Calculated properties

## clean Rh(100) surface after uptake of 3.5 Cl atoms/nm², removal of one surface atom as Rh(g), in-plane supercell area: 1.15 nm2
rev-vdW-DF2//r2SCAN+rVV10 results
remark: not checked against measurements; an upper bound
E_removal (easiest site found, any ligands from the surface): 6.52 eV

## bare θ-TaN(0001), ending in Ta, ordered monolayer of the phosphonic acid C18H39O3P (R-PO(OH)2 → RPO3H* + ½ H2, R = octadecyl), 3.84 molecules/nm², 2 per cell
rev-vdW-DF2 results
remark: not checked against measurements
bare-surface work function Φ0: 5.26 eV

## a-InGaZnO4 (cooling rate 3 K/ps), Zn atom (bonded to 5 O; 3.71 Å from the defect) at an O vacancy (charge +2; the missing O was bonded to 2 In, 1 Ga and 1 Zn; nearest metals Zn at 2.3 Å, Ga at 2.3 Å, In at 2.4 Å, In at 2.4 Å and Zn at 3.7 Å)
r²SCAN results
remark: such values missed their lab check; a learned potential made the glass
⁶⁷Zn NMR quadrupolar coupling parameter C_Q: -14.6 MHz
electric field gradient asymmetry parameter: 0.54

## amorphous 3:2:1 indium-gallium-zinc oxide, O atom (bonded to 2 In, 1 Ga and 1 Zn at 1.91 to 2.40 Å), no defects, quench #3
r²SCAN results
remark: such values missed their lab check; a learned potential made the glass
NQCC C_Q for ¹⁷O: 4.42 MHz
electric field gradient asymmetry parameter: 0.54

## HfZrO4 in Pc, Ga on Hf's site next to La on Zr's site, polar orthorhombic phase, Hf and Zr in alternate (001) planes, charge -1, spin 1/2, about C1 symmetry
DD-PBE0 on HSE06 geometries results
remark: this charge is never the stable one
total net spin on gallium atoms: -0.01 electrons
total net spin on hafnium atoms: 0.00 electrons
total net spin on lanthanum atoms: 0.02 electrons
total net spin on oxygen atoms: 1.02 electrons
total net spin on zirconium atoms: -0.02 electrons

## reaction CH* → C* + H* on Co/Si-terminated CoSi(100) precovered with 15.4 Si per nm², periodic surface cell of 1.17 square nanometres
RPBE//rev-vdW-DF2 results
remark: not checked against measurements; the surface itself rearranges; the layer rearranges into a higher form than its reference, and a lower one may exist
surface reaction energy ΔE, each adsorbate in its own cell: 0.77 eV

## AlN(10-10) fully covered with Al-NH2 and N-H groups (one NH2 per top Al, one H per top N), C atom (bonded to 3 H and In; one of 3 alike) of intact adsorbed InMe3, surface concentration Γ = 1.08 nm⁻²
r2SCAN ΔSCF on r2SCAN+rVV10 geometries results
remark: its lab check passed, but had no case like this
binding energy Eb of the carbon 1s level with respect to the vacuum level of the surface without adsorbates (calibrated to one measured line): 287.49 eV

## the gas-phase dissociation V(NHMe)4⁻ → V(NHMe)3⁻ + NHMe
ωB97M-V//ωB97X-D3(BJ) results
remark: not checked against measurements
dissociation energy at 0 K: 3.18 eV

## initially bare Si(100), with buckled dimers (p(2×2)), then modified (added HCl: 5.1 per nm²), recoil ejection of H from the surface, kick along the outward normal to the H atom, which has 1 H-Si bond to the surface and lies 0.81 Å below the highest atom, 1.18 nm² cell at 0 K, one trajectory after a recoil of 3.906 eV
r2SCAN molecular dynamics results
site-projected magnetic moment of the H (atomic spheres) at 2.05 fs: 0.00 μB
site-projected magnetic moment of the H (atomic spheres) at 4.59 fs: 0.00 μB
site-projected magnetic moment of the H (atomic spheres) at 8.18 fs: 0.30 μB
site-projected magnetic moment of the H (atomic spheres) at 14.9 fs: 0.35 μB
site-projected magnetic moment of the H (atomic spheres) at 49.8 fs: 0.38 μB
site-projected magnetic moment of the H (atomic spheres) at 73.58 fs: 0.38 μB

## α-In2Se3-structured Ga2S3 single layer, in a form with both metals fourfold, on the polar form's lattice
r²SCAN results
remark: not checked against measurements
energy difference ΔE with respect to the polar phase: 75.21 meV per 5-atom cell

## the aqueous cleavage of the Sc-O bond of Sc(OH)2(H2O)-OSi(OH)3 (a cluster model of a silicate of Sc) by HF with H3O⁺, 3 further explicit waters, etchant at 1 mol/L, its parts already together, a path on which the metal first binds the new group
B3LYP-D4/C-PCM results
remark: this method missed its lab check; the metal has fewer neighbors than in many solids, so may react far more easily than its film; the metal may hold too few waters; ωB97M-V's barriers on metals are below measured ones; forms with a further bridge, which can be much lower, were left out
increase in Gibbs energy at 25 °C across the pair of points setting the barrier in ωB97M-V: 57.2 kJ/mol

## first-order saddle point on the gas-phase protolysis pathway from Rh(NH2)2Cl + NH3 to Rh(NH2)3 + HCl, singlet PES
ωB97X-D3(BJ) results
incipient H–Cl bond distance: 1.68 Å
Mayer bond order of the forming H-Cl bond: 0.49